Ga3NP2 (space group Imm2, orthorhombic) was studied in r²SCAN, where its length of lattice vector a equals 3.632 Å, its b equals 10.95 Å and its c lattice constant equals 5.095 Å.
Within AM05, a tungsten-on-platinum substitution (W_Pt) in fluorite-type PtSn2 (space group Fm-3m, cubic) (sublattice concentration 1/8) (remark: doubtful) is found to have a substitutional energy of 3.22 eV.
Ca3Zn9In2Ga (space group Fmm2, orthorhombic) was studied in BEEF-vdW (remark: doubtful: it includes the strain energy of another functional's geometry), where its enthalpy of formation equals -0.21 eV per atom.
Within HSE, neutral zinc on the cadmium site (Zn_Cd) (next to 4 S) in Cd2Zn5S6Se (space group R3m, rhombohedral) (42-atom host supercell) is found to have an average nearest-neighbor outward relaxation at the defect site of -0.151 Å and a largest displacement magnitude among host-lattice atoms of 0.179 Å.
A selenium-on-chlorine substitution (Se_Cl) (site 2 of 3) in alpha-TcCl3 (sublattice concentration 1/18) was studied in HSE (remark: doubtful: the cells may be in different spin or electronic states, so their differences needn't come from the stated change), where its theoretical maximum bandgap in the neighbourhood of the Fermi energy equals 1.074 eV and its theoretical gap between the highest occupied and lowest unoccupied levels equals 1.074 eV.
Within r²SCAN, TiMnSb (space group Pnma, orthorhombic) (remark: doubtful) is found to have an atomic volume of 18.3 Å³ per atom.
Within LDA, the (100) surface of Si3C2Ge (space group Pmn21) (4.7 Å film) is found to have a theoretical band gap of 0.00 eV.
Within B3LYP, a mercury-on-gallium substitution (Hg_Ga) in In3GaSe4 (space group Pmm2, orthorhombic) (sublattice concentration 1/4) (remark: doubtful) is found to have a total spin magnetic moment of the cell of 0.500 μB and a maximum atom-resolved spin moment of 0.047 μB.
Within GGA-PBEsol, SrMg5TeSe5 (space group P1) is found to have an atomic volume of 22.8 Å³ per atom.
BaPbFeNbO6 (space group F-43m) was studied in HSE, where its atomic volume equals 13.0 Å³ per atom.
The neutral palladium vacancy (V_Pd) in Ba5Pd2Au (space group Fmmm, orthorhombic) (32-atom host supercell) was studied in r²SCAN, where its largest displacement magnitude among host-lattice atoms equals 0.124 Å.
Within GGA-PBEsol, neutral cadmium on the zinc site (Cd_Zn) (site 1 of 2) in CdZn2Te3 (space group C2221, orthorhombic) (24-atom simulation cell, with respect to the elemental phases) is found to have a ΔEf of 0.13 eV.
Within r²SCAN+D3(BJ)-ATM+SOC, Ta2IrAl3(10-10) surface (space group P63/mmc, hexagonal) (4.4 Å slab) is found to have a work function φ of 4.01 eV.
A tin-on-gallium substitution (Sn_Ga) in InGa3PSb3 (space group R3m, rhombohedral) (sublattice concentration 1/12) was studied in TM (remark: doubtful: it includes the strain energy of another functional's geometry), where its substitutional energy equals 0.80 eV.
Within GGA-PBEsol, Pt3Ni4(010) surface (space group Immm, orthorhombic) (3.6 Å slab) is found to have a surface energy per unit area of 2.41 J/m^2.
A two-dimensional structure of SbSeCl (space group P3m1, trigonal) (1-layer) was studied in rVV10 (remark: doubtful), where its electron affinity equals 4.70 eV.